Simulation summary

With DFT-HSE06, we obtain for Hf3NbC4 [Cmmm] a Debye temperature derived from elastic moduli of 616.9 K. Calculations on trigonal Al3Cu2 [P-3m1] (uniaxially strained by -1% along [11-20]) with DFT-r2SCAN yield a density of states N(E) averaged over approximately E_F ± 0.2 eV of 0.208 states/eV per atom, an E_strained − E_unstrained of 0.700 meV/atom and a σ (uniaxial, tension positive) of -1.578 GPa.